Calculated properties

VNbSe4 (space group Cmmm, No. 65) / DFT (PBEsol) / magnetic moment 0.06 μB per atom
ordered In0.5Ga0.5P0.75As0.25 (space group R3m, No. 160), +3% isotropic strain within the (0001) plane / DFT (PBEsol) / lattice constant a 4.153 Å / lattice constant c 39.19 Å / density 4.571 g/cm³ / mean distance to the nearest neighbour 2.458 Å / shortest distance from As to its first shell of neighbours 2.443 Å / longest distance from As to its first shell of neighbours 2.586 Å
ordered Sc0.8Ga0.2N (space group R-3m, No. 166) / DFT (PBE) / calculated smallest direct gap 1.385 eV
Be4SeS3 (space group P-43m) / DFT (PBEsol) / electron effective mass 0.34 electron masses
ordered GeSe0.5Te0.5, ultrathin sheet, uniaxial strain of +2% in the sheet plane, transverse to the shortest primitive vector, no Poisson relaxation / PBE0@PBE / calculated band gap 1.72 eV
HfSe2, ultrathin sheet, biaxial in-plane strain ε = -1% / DFT (PBEsol) / calculated band gap 0.72 eV
ordered Mg0.5Cd0.5GeO2 (space group Pm, No. 6) / DFT-LDA (remark: doubtful: it includes the strain energy of another functional's geometry) / formation energy -1.55 eV per atom
KCu4O3 (space group P4/mmm, No. 123) / MACE-MPA-0 (machine-learned potential) (remark: without LO-TO splitting) / highest zone-center phonon 353 cm⁻¹
RbSr3AsSe2 (space group P4/mmm, No. 123), -3% isotropic strain within the (001) plane / DFT (r2SCAN) / lattice constant a 6.304 Å / lattice constant c 6.189 Å / density 3.923 g/cm³ / mean distance to the nearest neighbour 3.103 Å / shortest distance from As to its first shell of neighbours 3.095 Å / longest distance from As to its first shell of neighbours 3.152 Å
ordered Ge1.5Si1.5N4 (space group C2, No. 5) / DFT (PBEsol) / volume 10.4 Å³ per atom
CoCu3 (space group R-3m, No. 166), -4.5% isotropic strain within the (11-20) plane / DFT (PBEsol) / lattice constant c 23.67 Å / density 9.788 g/cm³ / mean distance to the nearest neighbour 2.402 Å / shortest distance from Cu to its first shell of neighbours 2.401 Å / longest distance from Cu to its first shell of neighbours 2.608 Å / strain normal to the (11-20) plane 4.772 %
Bi-IV (space group Cmce, No. 64), -1% isotropic strain within the (001) plane / optB88-vdW / density of states within about 0.2 eV of the Fermi level 0.567 states/eV per atom